r²SCAN predicts that Br substituting for S in Cd2HgS2Se [I-4m2] (1 in 10) has a computed largest energy gap near the Fermi level of 0.720 eV and a computed energy of the lowest unoccupied state relative to the highest occupied state of 0.000 eV.
B3LYP gives Sb substituting for Se (site 1 of 3) in MgCu2SiSe4 [Pmn21] (1 in 16) (remark: doubtful) a computed largest energy gap near the Fermi level of 0.940 eV.
HSE06 predicts that Ga substituting for Si (next to 2 Ge and 2 Si) in SnGe3Si6 [I-4m2] (1 in 30) has a computed largest energy gap near the Fermi level of 0.634 eV and a computed energy of the lowest unoccupied state relative to the highest occupied state of 0.000 eV.
LDA predicts that Cs2As3 [Fmmm] has a computed largest energy gap near the Fermi level of 0.422 eV and a computed energy of the lowest unoccupied state relative to the highest occupied state of 0.422 eV.
HSE06 predicts that a neutral missing oxygen atom (site 2 of 2) in Na5NpO6 [C2/m, no. 12] (36-atom supercell) (remark: doubtful) has a computed largest energy gap near the Fermi level of 2.005 eV.
HSE06 predicts that a substitutional oxygen impurity at the nitrogen site (site 2 of 4) in Y3Sc4InN8 [P-4m2, no. 115] (substitution level 1/16) has a computed largest energy gap near the Fermi level of 1.261 eV and a computed energy of the lowest unoccupied state relative to the highest occupied state of 0.000 eV.
HSE06 predicts that ordered In0.75Al0.25As [R3m, no. 160] has a computed largest energy gap near the Fermi level of 0.786 eV and a computed energy of the lowest unoccupied state relative to the highest occupied state of 0.786 eV.
PBE0 predicts that Ba2Rh8SO15 [R3m] has a computed largest energy gap near the Fermi level of 2.049 eV.
HSE06 predicts that ordered Mg0.25Hg0.75S [P-43m, no. 215] has a computed largest energy gap near the Fermi level of 1.385 eV and a computed energy of the lowest unoccupied state relative to the highest occupied state of 1.385 eV.
HSE06 gives a substitutional tellurium impurity at the bromine site in Sr2H2BrI [P4mm, no. 99] (substitution level 1/4) a computed largest energy gap near the Fermi level of 2.533 eV, a computed energy of the lowest unoccupied state relative to the highest occupied state of 0.991 eV, a net μ_spin per cell of 1 μB and a highest spin magnetic moment among all atomic sites of 0.626 μB.
DSH gives a neutral sulfur-on-lead antisite defect (next to 4 S and 2 Se) in ordered PbS0.75Se0.25 [Cmmm, no. 65] (32-atom supercell) a computed largest energy gap near the Fermi level of 0.749 eV and a computed energy of the lowest unoccupied state relative to the highest occupied state of 0.749 eV.
B1WC predicts that ordered Hf0.75Zr0.25O2 [Amm2, no. 38] has a computed largest energy gap near the Fermi level of 5.886 eV and a computed energy of the lowest unoccupied state relative to the highest occupied state of 5.886 eV.